First-principles data

Te at the Se position (next to 1 Nb and 2 Se) in a sheet of NbSe5 (1 in 30) was studied in HSEsol, where its mean density of states in a window of roughly ±0.4 eV centred on EF equals 0.189 states/eV per atom.
Within WC, CsCl-type RuV is found to have a mean density of states in a window of roughly ±0.4 eV centred on EF of 1.703 states/eV per atom.
Within HSEsol, tetragonal Cu6BaAs2 in P4/mmm, No. 123 is found to have a mean density of states in a window of roughly ±0.4 eV centred on EF of 0.172 states/eV per atom.
Within DFT (r2SCAN), a neutral Sn vacancy (site 2 of 3) in Sr2PdNi3Sn4 in P-4m2 (30-atom cell) is found to have a mean density of states in a window of roughly ±0.4 eV centred on EF of 0.654 states/eV per atom.
Neutral Ge on the Si site (next to 5 Pt, 2 Si and 1 Ti) in monoclinic Pt3TiSi3Ge in Pm, No. 6 (32-atom cell) was studied in HSE12s, where its mean density of states in a window of roughly ±0.4 eV centred on EF equals 0.364 states/eV per atom.
La at the Nb position in β-niobium hemicarbide (1 in 18) was studied in DFT (PBEsol), where its mean density of states in a window of roughly ±0.4 eV centred on EF equals 0.574 states/eV per atom.
A neutral Mg vacancy in cubic PtMgTe in F-43m, No. 216 (24-atom cell) was studied in mTASK, where its mean density of states in a window of roughly ±0.4 eV centred on EF equals 0.152 states/eV per atom.
Within r²SCAN+rVV10, a neutral La vacancy in monoclinic LaI2 (lanthanum diiodide) in Cm, No. 8 (36-atom cell) is found to have a mean density of states in a window of roughly ±0.4 eV centred on EF of 0.664 states/eV per atom.
trigonal Hf9Mg2CaN3 in P-3m1, No. 164 was studied in DFT (r2SCAN), where its mean density of states in a window of roughly ±0.4 eV centred on EF equals 0.574 states/eV per atom and its enthalpy of mixing ΔH_mix from the Pm-3m end members MgHf3N and CaHf3N equals 16.40 meV/atom.
Ta at the Hf position in trigonal AlAuNiHf in P-3m1, No. 164 (1 in 8) was studied in DFT (PBEsol), where its mean density of states in a window of roughly ±0.4 eV centred on EF equals 0.455 states/eV per atom.
A neutral S self-interstitial in orthorhombic NbAuS3 in Cmcm, No. 63 (30-atom cell) was studied in OFR2, where its mean density of states in a window of roughly ±0.4 eV centred on EF equals 0.227 states/eV per atom.
Within LDA (VWN), Pd at the Pt position (site 2 of 3) in rhombohedral Cu3Pt5 in R-3m, No. 166 (5% Pd) is found to have a mean density of states in a window of roughly ±0.4 eV centred on EF of 0.760 states/eV per atom.